Computed values

## substitutional Cu–V_Al pair diffusion along the Σ3 (112)[1-10] symmetric tilt grain boundary in CsCl-type RhAl
r²SCAN results
remark: not checked against measurements
migration barrier E_m, [1-10] direction: 2.35 eV
migration barrier E_m, [11-1] direction: 2.99 eV
excess migration barrier over bulk for the easiest direction: -0.13 eV
migration barrier in the easiest direction minus the bulk's, plus the segregation energy: 0.12 eV

## hexagonal NbN (P-6m2), Ir diffusion by exchange with a vacancy, substitutional on the Nb site, paired with V_Nb
PBEsol on r2SCAN geometries results
remark: not checked against measurements; activation energies built on it missed their lab check
activation energy for migration within the (001) plane: 3.57 eV
upper bound on the barrier to 3D long-range migration, E_m: 4.27 eV
energy of the highest solute–vacancy exchange transition state above the lowest-energy solute–vacancy pair: 3.41 eV

## hexagonal Zr (P63/mmc), Ga diffusion by exchange with a vacancy, substitutional on the Zr site, paired with V_Zr
PBEsol on r2SCAN geometries results
remark: not checked against measurements
activation energy for migration within the (001) plane: 0.96 eV
upper bound on the barrier to 3D long-range migration, E_m: 1.06 eV
energy of the highest solute–vacancy exchange transition state above the lowest-energy solute–vacancy pair: 0.96 eV
solute–vacancy binding energy (positive = attractive): 0.03 eV

## orthorhombic Ni2Si (Pnma), In diffusing interstitially, lattice parameters b < a < c
r²SCAN results
remark: not checked against measurements
activation energy for migration in the [010] direction: 1.83 eV
barrier to long-range 3D migration: 2.08 eV
formation energy of the highest transition state for In migration, referenced to bulk In: 6.90 eV

## single Nb adatom on the Si-terminated (10-12) surface of C40-NbSi2, ideal bulk truncation, energetically most favorable termination
RPBE results
remark: the same calculation in r2SCAN missed its lab check on pure metals' adatoms; its lowest form is Nb on Si's site plus Si adatom; a lower path may exist; uses lower magnetic states in which it wasn't relaxed; this ideal face wouldn't be stable in equilibrium
hopping barrier along [010]: 1.36 eV
ΔE_f + ΔE_m for diffusive transport along [010], stoichiometric crystal at 300 °C: 2.66 eV
energy of the saddle point for diffusion in the [010] direction with respect to the unreconstructed defect: 1.25 eV
E_m (⊥ [010]): 2.40 eV
sum of formation and migration energies for diffusion across [010], stoichiometric composition at 300 °C: 3.71 eV
saddle-point energy E_sp for jumps transverse to [010], measured from the unreconstructed defect: 2.29 eV

## cubic Ag (Fm-3m), vacancy-mediated In diffusion on the Ag sublattice, path: the lowest for long-range travel
GGA-PBEsol results
diffusion barrier: 0.74 eV

## diffusion of the Si self-interstitial along the coincidence interface of B20 CoSi(001) with bcc Ta(110), coincidence lattice with 6:15 surface cells, θ = 1°, ε(Ta) = 2.7%, -3.2%
r²SCAN results
remark: this method missed its lab check; an idealized interface; the host has moments that may be an artifact; not relaxed in its magnetic state; r2SCAN probably overstates its magnetism; the interface was relaxed in a higher electronic state
migration barrier E_m, [100] direction: 1.71 eV
migration barrier E_m, [010] direction: 1.71 eV

## trigonal V2N (P-31m), Pt diffusing interstitially
PBEsol on r2SCAN geometries results
remark: not checked against measurements
activation energy for migration within the (001) plane: 2.51 eV
barrier to long-range 3D migration: 3.24 eV
formation energy of the highest transition state for Pt migration, referenced to bulk Pt: 7.40 eV

## diffusion of the pair of substitutional Al and a vacancy on Ti sites along the (131) twin boundary in C54 TiSi2, axes ordered a < b < c
r²SCAN results
remark: not checked against measurements; a path might leave an antisite behind; a lower path may exist
migration barrier E_m, [10-1] direction: 3.85 eV
in-plane hopping barrier perpendicular to [10-1]: 4.39 eV
excess migration barrier over bulk for the easiest direction: -0.02 eV
migration barrier in the easiest direction minus the bulk's, plus the segregation energy: -1.70 eV

## hexagonal Ta2AlC (P63/mmc), Sb diffusion by exchange with a vacancy, substitutional on the Al site, paired with V_Al
RPBE on r2SCAN geometries results
remark: not checked against measurements; activation energies built on it missed their lab check
activation energy for migration within the (001) plane: 0.70 eV
energy of the highest solute–vacancy exchange transition state above the lowest-energy solute–vacancy pair: 0.51 eV

## Ca monovacancy on C15 Al2Ca(100) with Ca termination, ideal bulk truncation, energetically most favorable termination
GGA-PBEsol results
remark: the same calculation in r2SCAN missed its lab check on pure metals' adatoms; this ideal face wouldn't be stable in equilibrium
energy barrier to surface migration in the faster of two mutually perpendicular directions: 1.47 eV
activation energy of diffusion, formation plus migration (along the faster of two perpendicular surface axes, stoichiometric crystal at 300 °C): 1.77 eV
migration barrier E_m along the slower of two orthogonal in-plane axes: 1.50 eV
activation energy of diffusion, formation plus migration (along the slower of two perpendicular surface axes, stoichiometric crystal at 300 °C): 1.79 eV

## diffusion of the interstitial O along the coincidence interface of Si-terminated NiSi2(111) with N-terminated TiN(111), matched at 7:12 surface cells, rotated by 10.9°, TiN strained by -2.8% and -2.8%
r²SCAN results
remark: this method missed its lab check; an idealized interface; some host atoms leave their sites in the lowest form
migration barrier E_m, [-101] direction: 1.76 eV
migration barrier E_m, [1-21] direction: 1.76 eV
excess migration barrier over bulk for the easiest direction: 0.80 eV
migration barrier in the easiest direction minus the bulk's, plus the segregation energy: -0.96 eV

## cubic W (Pm-3n), Zn diffusing interstitially
PBEsol on r2SCAN geometries results
remark: not checked against measurements; activation energies built on it missed their lab check
barrier to long-range 3D migration: 0.35 eV

## trigonal Ni2Al3 (P-3m1), Zn diffusion by exchange with a vacancy, substitutional on the Al site, paired with V_Al
PBEsol on r2SCAN geometries results
remark: not checked against measurements; an upper bound; activation energies built on it missed their lab check
activation energy for migration within the (001) plane: 0.63 eV
upper bound on the barrier to 3D long-range migration, E_m: 1.00 eV
energy of the highest solute–vacancy exchange transition state above the lowest-energy solute–vacancy pair: 0.55 eV

## diffusion of the pair of substitutional Al and a vacancy on Si sites in bulk tetragonal MoSi2
r²SCAN results
remark: this method missed its lab check
migration barrier E_m: 0.60 eV

## cubic ZrC (Fm-3m), Ni diffusion by exchange with a vacancy, substitutional on the C site, paired with V_C
r²SCAN results
remark: not checked against measurements; activation energies built on it missed their lab check
barrier to long-range 3D migration: 2.69 eV
energy of the highest solute–vacancy exchange transition state above the lowest-energy solute–vacancy pair: 0.87 eV

## MoC (P-6m2), Ge migration by the vacancy mechanism, on Mo's site, paired with a vacancy of Mo
r²SCAN results
remark: not checked against measurements; activation energies built on it missed their lab check
activation energy for migration within the (001) plane: 2.81 eV
upper bound on the barrier to 3D long-range migration, E_m: 3.55 eV
energy of the highest solute–vacancy exchange transition state above the lowest-energy solute–vacancy pair: 0.54 eV

## cubic IrAl (Pm-3m), Mg diffusion by exchange with a vacancy, substitutional on the Ir site, paired with V_Ir
optB86b-vdW on r2SCAN geometries results
remark: not checked against measurements; an upper bound; activation energies built on it missed their lab check
barrier to long-range 3D migration: 4.61 eV
energy of the highest solute–vacancy exchange transition state above the lowest-energy solute–vacancy pair: 1.43 eV

## hexagonal TaN (P-62m), Y diffusion by exchange with a vacancy, substitutional on the Ta site, paired with V_Ta
r²SCAN results
remark: not checked against measurements; activation energies built on it missed their lab check
activation energy for migration within the (001) plane: 3.58 eV
upper bound on the barrier to 3D long-range migration, E_m: 4.08 eV
energy of the highest solute–vacancy exchange transition state above the lowest-energy solute–vacancy pair: 1.82 eV

## diffusion of the pair of substitutional Mo and a vacancy on Al sites along the (211) twin boundary in θ-CuAl2
RPBE results
remark: not checked against measurements; a lower path may exist
migration barrier E_m, [01-1] direction: 1.32 eV
in-plane hopping barrier perpendicular to [01-1]: 1.32 eV
excess migration barrier over bulk for the easiest direction: 0.12 eV
migration barrier in the easiest direction minus the bulk's, plus the segregation energy: -0.66 eV

## anatase TiO2, S diffusing interstitially, path: the lowest for long-range travel, charge +2
r²SCAN results
remark: not checked against measurements
diffusion barrier: 1.14 eV
ΔV_m (> 0 if the migration barrier rises under compression): 3.6 Å^3
strain derivative of the migration barrier for biaxial strain in the (001) plane (tensile positive): 75 meV/%
lowest (signed) strain coefficient of the migration energy among orientations, under uniaxial tension along [100]: 4 meV/%
(∂E_m/∂ε)_max over orientations, uniaxial stress along [100], tension positive: 57 meV/%

## diffusion of the interstitial N along the coincidence interface of tetragonal MoSi2(110) with Ta-terminated WC-type TaN(0001), matched at 4:9 surface cells, rotated by 0.1°, TaN strained by 2.8% and 2.5%
r²SCAN results
remark: this method missed its lab check; an idealized interface
migration barrier E_m, [-111] direction: 2.34 eV
in-plane hopping barrier perpendicular to [-111]: 2.55 eV
excess migration barrier over bulk for the easiest direction: 1.38 eV
migration barrier in the easiest direction minus the bulk's, plus the segregation energy: -3.08 eV

## RuTi (Pm-3m), Ga migration by the vacancy mechanism, on Ru's site, paired with a vacancy of Ru
PBEsol on r2SCAN geometries results
remark: not checked against measurements; an upper bound; activation energies built on it missed their lab check
barrier to long-range 3D migration: 4.11 eV
energy of the highest solute–vacancy exchange transition state above the lowest-energy solute–vacancy pair: 3.34 eV

## cubic TiN (Fm-3m), Bi diffusion by exchange with a vacancy, substitutional on the N site, paired with V_N
optB86b-vdW on r2SCAN geometries results
remark: not checked against measurements; activation energies built on it missed their lab check
barrier to long-range 3D migration: 2.92 eV
energy of the highest solute–vacancy exchange transition state above the lowest-energy solute–vacancy pair: 1.96 eV